Y2TiVO6 (P21/c, monoclinic) was studied in r2SCAN+U, where its one-dimensional r.m.s. amplitude of vibration of yttrium atoms at 0 K equals 0.037 Å, its one-dimensional r.m.s. amplitude of vibration of titanium atoms at 0 K equals 0.038 Å, its one-dimensional r.m.s. amplitude of vibration of vanadium atoms at 0 K equals 0.037 Å and its one-dimensional r.m.s. amplitude of vibration of oxygen atoms at 0 K equals 0.055 Å.
Within r2SCAN, LiLaTiO4 (P4/nmm, tetragonal) is found to have a one-dimensional r.m.s. amplitude of vibration of lithium atoms at 0 K of 0.086 Å, a one-dimensional r.m.s. amplitude of vibration of lanthanum atoms at 0 K of 0.032 Å, a one-dimensional r.m.s. amplitude of vibration of titanium atoms at 0 K of 0.038 Å and a one-dimensional r.m.s. amplitude of vibration of oxygen atoms at 0 K of 0.059 Å.
Within r2SCAN+rVV10, luzonite-type In0.25Ga0.75As is found to have a one-dimensional r.m.s. amplitude of vibration of indium atoms at 0 K of 0.040 Å, a one-dimensional r.m.s. amplitude of vibration of gallium atoms at 0 K of 0.044 Å and a one-dimensional r.m.s. amplitude of vibration of arsenic atoms at 0 K of 0.041 Å.
K2LiCdCl5 (Cmc21, orthorhombic) was studied in r2SCAN+rVV10, where its one-dimensional r.m.s. amplitude of vibration of potassium atoms at 0 K equals 0.068 Å, its one-dimensional r.m.s. amplitude of vibration of lithium atoms at 0 K equals 0.099 Å, its one-dimensional r.m.s. amplitude of vibration of cadmium atoms at 0 K equals 0.047 Å and its one-dimensional r.m.s. amplitude of vibration of chlorine atoms at 0 K equals 0.064 Å.
Within r2SCAN, Fr4RbHg3F12 (Im-3m, cubic) is found to have a one-dimensional r.m.s. amplitude of vibration of francium atoms at 0 K of 0.045 Å, a one-dimensional r.m.s. amplitude of vibration of rubidium atoms at 0 K of 0.045 Å, a one-dimensional r.m.s. amplitude of vibration of mercury atoms at 0 K of 0.035 Å and a one-dimensional r.m.s. amplitude of vibration of fluorine atoms at 0 K of 0.086 Å.
Within r2SCAN, Ca3LaP3 (P213, cubic) is found to have a one-dimensional r.m.s. amplitude of vibration of calcium atoms at 0 K of 0.053 Å, a one-dimensional r.m.s. amplitude of vibration of lanthanum atoms at 0 K of 0.037 Å and a one-dimensional r.m.s. amplitude of vibration of phosphorus atoms at 0 K of 0.054 Å.
Within r2SCAN+rVV10, LaAgSb2 (P4/nmm, tetragonal) is found to have a one-dimensional r.m.s. amplitude of vibration of lanthanum atoms at 0 K of 0.035 Å, a one-dimensional r.m.s. amplitude of vibration of silver atoms at 0 K of 0.045 Å and a one-dimensional r.m.s. amplitude of vibration of antimony atoms at 0 K of 0.039 Å.
Within r2SCAN+U, Fe3B7O14 (Cc, monoclinic) is found to have a one-dimensional r.m.s. amplitude of vibration of iron atoms at 0 K of 0.041 Å, a one-dimensional r.m.s. amplitude of vibration of boron atoms at 0 K of 0.048 Å and a one-dimensional r.m.s. amplitude of vibration of oxygen atoms at 0 K of 0.049 Å.
Be2Si2AsP3 (C2, monoclinic) was studied in r2SCAN, where its one-dimensional r.m.s. amplitude of vibration of beryllium atoms at 0 K equals 0.066 Å, its one-dimensional r.m.s. amplitude of vibration of silicon atoms at 0 K equals 0.046 Å, its one-dimensional r.m.s. amplitude of vibration of arsenic atoms at 0 K equals 0.038 Å and its one-dimensional r.m.s. amplitude of vibration of phosphorus atoms at 0 K equals 0.046 Å.
LiCl·H2O (Cmcm, orthorhombic) was studied in r2SCAN, where its one-dimensional r.m.s. amplitude of vibration of lithium atoms at 0 K equals 0.109 Å, its one-dimensional r.m.s. amplitude of vibration of oxygen atoms at 0 K equals 0.073 Å, its one-dimensional r.m.s. amplitude of vibration of hydrogen atoms at 0 K equals 0.148 Å and its one-dimensional r.m.s. amplitude of vibration of chlorine atoms at 0 K equals 0.064 Å.
Within r2SCAN, 6H-perovskite Ba3LuRu2O9 is found to have a one-dimensional r.m.s. amplitude of vibration of barium atoms at 0 K of 0.038 Å, a one-dimensional r.m.s. amplitude of vibration of lutetium atoms at 0 K of 0.028 Å, a one-dimensional r.m.s. amplitude of vibration of ruthenium atoms at 0 K of 0.030 Å and a one-dimensional r.m.s. amplitude of vibration of oxygen atoms at 0 K of 0.060 Å.
Within r2SCAN+rVV10, SrLaAgSe3 (Pnma, orthorhombic) is found to have a one-dimensional r.m.s. amplitude of vibration of silver atoms at 0 K of 0.046 Å, a one-dimensional r.m.s. amplitude of vibration of strontium atoms at 0 K of 0.047 Å, a one-dimensional r.m.s. amplitude of vibration of lanthanum atoms at 0 K of 0.037 Å and a one-dimensional r.m.s. amplitude of vibration of selenium atoms at 0 K of 0.044 Å.
Within r2SCAN, BaSn (Cmcm, orthorhombic) is found to have a one-dimensional r.m.s. amplitude of vibration of barium atoms at 0 K of 0.043 Å and a one-dimensional r.m.s. amplitude of vibration of tin atoms at 0 K of 0.043 Å.
NaBaBO3 (C2/m, monoclinic) was studied in r2SCAN, where its one-dimensional r.m.s. amplitude of vibration of sodium atoms at 0 K equals 0.064 Å, its one-dimensional r.m.s. amplitude of vibration of barium atoms at 0 K equals 0.037 Å, its one-dimensional r.m.s. amplitude of vibration of boron atoms at 0 K equals 0.054 Å and its one-dimensional r.m.s. amplitude of vibration of oxygen atoms at 0 K equals 0.065 Å.
Ba3Si6O12N2 (P-3, trigonal) was studied in r2SCAN, where its one-dimensional r.m.s. amplitude of vibration of barium atoms at 0 K equals 0.039 Å, its one-dimensional r.m.s. amplitude of vibration of silicon atoms at 0 K equals 0.041 Å, its one-dimensional r.m.s. amplitude of vibration of oxygen atoms at 0 K equals 0.058 Å and its one-dimensional r.m.s. amplitude of vibration of nitrogen atoms at 0 K equals 0.051 Å.
Within r2SCAN, wurtzite-stannite Cu2CdGeS4 is found to have a one-dimensional r.m.s. amplitude of vibration of copper atoms at 0 K of 0.053 Å, a one-dimensional r.m.s. amplitude of vibration of cadmium atoms at 0 K of 0.046 Å, a one-dimensional r.m.s. amplitude of vibration of germanium atoms at 0 K of 0.041 Å and a one-dimensional r.m.s. amplitude of vibration of sulfur atoms at 0 K of 0.050 Å.
Within r2SCAN, NbO2 (I41/a) is found to have a one-dimensional r.m.s. amplitude of vibration of niobium atoms at 0 K of 0.031 Å and a one-dimensional r.m.s. amplitude of vibration of oxygen atoms at 0 K of 0.055 Å.
Within r2SCAN+rVV10, Ag2CdSiTe4 (I-42m) is found to have a one-dimensional r.m.s. amplitude of vibration of silver atoms at 0 K of 0.055 Å, a one-dimensional r.m.s. amplitude of vibration of cadmium atoms at 0 K of 0.050 Å, a one-dimensional r.m.s. amplitude of vibration of silicon atoms at 0 K of 0.052 Å and a one-dimensional r.m.s. amplitude of vibration of tellurium atoms at 0 K of 0.043 Å.
V3Co (Pm-3n, cubic) was studied in r2SCAN, where its one-dimensional r.m.s. amplitude of vibration of vanadium atoms at 0 K equals 0.039 Å and its one-dimensional r.m.s. amplitude of vibration of cobalt atoms at 0 K equals 0.038 Å.
YMnTe3 (P21/m, monoclinic) was studied in r2SCAN+rVV10, where its one-dimensional r.m.s. amplitude of vibration of yttrium atoms at 0 K equals 0.043 Å, its one-dimensional r.m.s. amplitude of vibration of manganese atoms at 0 K equals 0.050 Å and its one-dimensional r.m.s. amplitude of vibration of tellurium atoms at 0 K equals 0.041 Å.
Ba2Ca2BiAsO (I4mm, tetragonal) was studied in r2SCAN+rVV10, where its one-dimensional r.m.s. amplitude of vibration of barium atoms at 0 K equals 0.041 Å, its one-dimensional r.m.s. amplitude of vibration of calcium atoms at 0 K equals 0.051 Å, its one-dimensional r.m.s. amplitude of vibration of bismuth atoms at 0 K equals 0.034 Å, its one-dimensional r.m.s. amplitude of vibration of arsenic atoms at 0 K equals 0.046 Å and its one-dimensional r.m.s. amplitude of vibration of oxygen atoms at 0 K equals 0.064 Å.
Within r2SCAN, NbP2 (C2/m, monoclinic) is found to have a one-dimensional r.m.s. amplitude of vibration of niobium atoms at 0 K of 0.030 Å and a one-dimensional r.m.s. amplitude of vibration of phosphorus atoms at 0 K of 0.045 Å.
alpha-Y was studied in r2SCAN, where its one-dimensional r.m.s. amplitude of vibration of yttrium atoms at 0 K equals 0.043 Å.
Within r2SCAN, Zr3ZnN (Cmcm) is found to have a one-dimensional r.m.s. amplitude of vibration of zirconium atoms at 0 K of 0.035 Å, a one-dimensional r.m.s. amplitude of vibration of zinc atoms at 0 K of 0.043 Å and a one-dimensional r.m.s. amplitude of vibration of nitrogen atoms at 0 K of 0.053 Å.